With optB86b-vdW on r2SCAN geometries, we obtain for vacancy-assisted Cr migration in tetragonal CuAl2 (I4/mcm, #140) (substituting for Al, as a complex with a vacant Al site) (remark: the same calculation in r2SCAN missed its lab check; an upper bound) an E_a for diffusion at constant c_v of 0.58 eV.

With optB86b-vdW on r2SCAN geometries, we obtain for vacancy-assisted Li migration in trigonal Ta2N (P-31m, #162) (substituting for Ta, as a complex with a vacant Ta site) (remark: the same calculation in r2SCAN missed its lab check) an E_a for diffusion at constant c_v of 3.20 eV.

With RPBE on r2SCAN geometries, we obtain for vacancy-assisted Ag migration in hexagonal TaSi2 (P6222, #180) (substituting for Ta, as a complex with a vacant Ta site) (remark: the same calculation in r2SCAN missed its lab check; an upper bound; a lower path may be missing) an E_a for diffusion at constant c_v of 5.12 eV.

With optB86b-vdW on r2SCAN geometries, we obtain for vacancy-assisted Na migration in orthorhombic NiSi (Pnma, #62) (Si-substitutional, in a pair with V_Si, axes chosen so that c > a > b) (remark: the same calculation in r2SCAN missed its lab check) an E_a for diffusion at constant c_v of 1.43 eV.